First-principles data

Ta3Al2C in P4132, #213, Cl-for-C substitution, sublattice concentration 1/4
functional: r²SCAN
substitution energy: 3.2 eV

HfCoSi in Pnma, #62, W-for-Hf substitution, sublattice concentration 1/8
functional: PET-OMat-S (machine-learned potential)
substitution energy: 1.3 eV

MgAgSe2O6 in C2/m, Bi substituting for Se, 1 in 6
functional: r²SCAN
substitution energy: 1.0 eV

Ir4InSe8 in I-4m2, Pt substituting for Ir, 1 in 8
functional: HSE
substitution energy: -0.7 eV

Ti6Ir7Al16 in Fm-3m, #225, vanadium-for-Ti substitution, sublattice concentration 1/6
functional: mBEEF
remark: doubtful: the cell isn't fully relaxed
substitution energy: 0.6 eV

LuVO4 in C2/c, #15, Pt-for-Lu substitution, sublattice concentration 1/4
functional: WC
remark: doubtful: it includes the strain energy of another functional's geometry
substitution energy: 11.1 eV

Cs2LiIrBr6 in P-3m1, Se substituting for Br, 1 in 18
functional: PET-OMat-S (machine-learned potential)
substitution energy: 1.6 eV

CaNiN in P42/mmc, C substituting for N, 1 in 8
functional: DFT-LDA
remark: doubtful: it includes the strain energy of another functional's geometry
substitution energy: 2.8 eV

zinc-blende BeSe, I-for-Se substitution, sublattice concentration 1/27
functional: BEEF-vdW
remark: doubtful
substitution energy: 3.0 eV

Ti8C5 in R-3m, Al substituting for Ti (3-fold site), 1 in 16
functional: GGA-PBEsol
substitution energy: 1.0 eV

MgHfZn2 in Fm-3m, #225, Li-for-Mg substitution, sublattice concentration 1/8
functional: GGA-PBEsol
substitution energy: -0.1 eV

SrSnGeO5 in C2/c, #15, Si-for-Sn substitution, sublattice concentration 1/4
functional: DFT-LDA
remark: doubtful: it includes the strain energy of another functional's geometry
substitution energy: -2.6 eV

HfSnTe4 in Cmc21, #36, Bi-for-Te substitution (site 4 of 4), sublattice concentration 1/24
functional: r2SCAN+rVV10
remark: doubtful: it includes the strain energy of another functional's geometry
substitution energy: 0.9 eV

LaPtCu4 in P-6m2, #187, Co-for-Pt substitution, sublattice concentration 1/6
functional: HSE
substitution energy: 2.9 eV

Ba3AlSb2O9 in P-3m1, #164, C-for-O substitution (next to 2 Sb), sublattice concentration 1/18
functional: r²SCAN
substitution energy: 6.8 eV

La6In2NO in Fm-3m, #225, Zn-for-In substitution, sublattice concentration 1/8
functional: GGA-PBEsol
remark: doubtful
substitution energy: 1.2 eV

Sn5Ge2Si5 in P3m1, #156, Al-for-Si substitution (site 5 of 5), sublattice concentration 1/15
functional: r2SCAN+SOC
remark: doubtful: it includes the strain energy of another functional's geometry
substitution energy: -0.4 eV

YTi2Pd9 in P4/mmm, #123, Cu-for-Pd substitution (site 4 of 4), sublattice concentration 1/18
functional: HSE
remark: doubtful: it includes the strain energy of another functional's geometry
substitution energy: 0.9 eV

delafossite CuAlO2 in R-3m, Ga substituting for Cu, 1 in 7
functional: GGA-PBEsol
substitution energy: 0.2 eV

AgAlO2 in Pna21, Pb substituting for Ag, 1 in 8
functional: HSE
remark: doubtful: it includes the strain energy of another functional's geometry
substitution energy: 0.2 eV

Bi10Se3 in R-3m, #166, P-for-Se substitution (3-fold site), sublattice concentration 1/12
functional: HSE06+D3(BJ)
substitution energy: 1.0 eV

CdSnPAs in P1, #1, S-for-P substitution, sublattice concentration 1/10
functional: PET-OMat-S+D3(BJ) (machine-learned potential)
substitution energy: -0.6 eV

monoclinic In2Ge2O7, Cu-for-Ge substitution, sublattice concentration 1/6
functional: r²SCAN
substitution energy: 6.5 eV

cubic antiperovskite Ca3GeO in Pm-3m, As substituting for O, 1 in 7
functional: BEEF-vdW
substitution energy: 6.6 eV